Simulation summary

Zr<sub>6</sub>Co<sub>6</sub>LiNi<sub>2</sub> (No. 71); GGA-PBEsol; calculated band-gap energy 0.0 eV
(100) AgCu<sub>2</sub>Al surface (No. 59), 12.9 Å film; HISS; calculated band-gap energy 0.0 eV
ZrMnGe, film with its surfaces parallel to the (001) planes, about 14 Å thick (on the ordered crystal's own axes), with Ti for the outermost Zr; GGA-PBEsol; calculated band-gap energy 0.0 eV
(110) Rh<sub>5</sub>Pd surface (No. 123), 7.6 Å film; vdW-DF; calculated band-gap energy 0.0 eV